Simulation summary

[r²SCAN] SrNiIn4 (space group No. 63): density = 7.13 g/cm³, energy above competing phases = 16 meV/atom, cohesive energy = 3.07 eV/atom, states at Fermi level = 0.37 per eV per atom
[r²SCAN] LiPa2TaO8 (space group No. 20): density = 7.82 g/cm³, cohesive energy = 7.17 eV/atom
[r²SCAN] Zr2FeSi2 (space group No. 12): density = 6.00 g/cm³, energy above competing phases = 12 meV/atom, cohesive energy = 5.88 eV/atom, states at Fermi level = 0.45 per eV per atom
[GGA-PBEsol] Ti2Rh3GeSb3 (space group P3m1): density = 8.24 g/cm³, states at Fermi level = 0.36 per eV per atom
[r²SCAN+rVV10] NbInGa6Sb8 (space group F-43m): density = 5.57 g/cm³, energy above competing phases = 171 meV/atom, cohesive energy = 3.19 eV/atom
[HSE06] NiCu11Ge4 (space group No. 11): density = 8.65 g/cm³, energy above competing phases = 18 meV/atom
[r²SCAN+rVV10] WTe2 (space group No. 160): density = 9.38 g/cm³, energy above competing phases = 35 meV/atom, cohesive energy = 4.55 eV/atom [expt.: WTe2 (orthorhombic, Pmn21): density = 9.43 g/cm³ (298 K)]
[r²SCAN] Ba4TcO6 (space group P4/mmm): density = 6.33 g/cm³, energy above competing phases = 20 meV/atom, cohesive energy = 5.48 eV/atom
[r²SCAN+rVV10] Ag10Te (space group No. 147): density = 9.51 g/cm³, energy above competing phases = 27 meV/atom, cohesive energy = 3.10 eV/atom, states at Fermi level = 0.22 per eV per atom
[r²SCAN] YPd5Hg2 (space group I4/mmm): density = 12.16 g/cm³, energy above competing phases = 31 meV/atom, cohesive energy = 3.72 eV/atom, states at Fermi level = 0.41 per eV per atom
[r²SCAN] Ca3CdO4 (space group No. 139): density = 4.54 g/cm³, energy above competing phases = 0 meV/atom, cohesive energy = 5.07 eV/atom
[r²SCAN] TaNb2O7F (space group No. 59): density = 5.23 g/cm³, energy above competing phases = 52 meV/atom, cohesive energy = 6.76 eV/atom
[r²SCAN+rVV10] KPdVO4 (space group P4/n): density = 3.70 g/cm³, energy above competing phases = 137 meV/atom, cohesive energy = 4.97 eV/atom
[r²SCAN+rVV10] SbAsTe3 (space group No. 159): density = 6.06 g/cm³, energy above competing phases = 31 meV/atom, cohesive energy = 2.71 eV/atom
[r²SCAN] RbBaTa2Nb3O9 (space group No. 99): density = 7.91 g/cm³, energy above competing phases = 0 meV/atom, cohesive energy = 6.71 eV/atom, states at Fermi level = 0.19 per eV per atom
[r²SCAN+rVV10] Zn3Ga2GeSe4S4 (space group No. 81): density = 4.61 g/cm³, energy above competing phases = 32 meV/atom, cohesive energy = 3.46 eV/atom
[r²SCAN] K3TaO4 (space group Pnma): density = 4.19 g/cm³, energy above competing phases = 14 meV/atom, cohesive energy = 5.18 eV/atom
[r²SCAN] Na22Sb7S31 (space group No. 1): density = 2.63 g/cm³, energy above competing phases = 21 meV/atom, cohesive energy = 3.11 eV/atom
[r²SCAN] Zr6N (space group No. 162): density = 6.43 g/cm³, energy above competing phases = 18 meV/atom, cohesive energy = 6.14 eV/atom, states at Fermi level = 0.84 per eV per atom
[r²SCAN+rVV10] Fe2Ti2TeSe (space group P-4m2): density = 7.42 g/cm³, energy above competing phases = 280 meV/atom, cohesive energy = 4.58 eV/atom
[r²SCAN] CaPd2Si2 (space group No. 139): density = 5.91 g/cm³, energy above competing phases = -47 meV/atom, cohesive energy = 4.74 eV/atom, states at Fermi level = 0.51 per eV per atom
[r²SCAN] TaRu4Al3 (space group No. 229): density = 9.95 g/cm³, energy above competing phases = 27 meV/atom, cohesive energy = 6.24 eV/atom, states at Fermi level = 0.47 per eV per atom
[r²SCAN] Ba6Mg20In3 (space group No. 44): density = 3.21 g/cm³, energy above competing phases = 7 meV/atom, cohesive energy = 2.03 eV/atom, states at Fermi level = 0.41 per eV per atom
[r²SCAN] HoZnPO (space group No. 186): density = 7.09 g/cm³, energy above competing phases = 13 meV/atom